Calculated properties

| Crystal | Symmetry | Theory | Remark | Conduction-band effective mass [m₀] |
|---|---|---|---|---|
| manganese monotelluride | Cmc2₁ | vdW-DF2 | doubtful: the k-points may have missed a band edge, or a crossing of bands | 1.91 |